First-principles data

gas-phase release of a singly charged chlorine cation from MnCl2⁺ to form MnCl / ωB97M-V//ωB97X-D3(BJ) (remark: not checked against measurements) / ΔE_diss(0 K): 6.83 eV
the gas-phase dissociation RuBr(CO)3⁻ → Ru(CO)3⁻ + Br / ωB97M-V//ωB97X-D3(BJ) (remark: not checked against measurements; unsure, as CCSD(T) disagrees) / ΔE_diss(0 K): 4.12 eV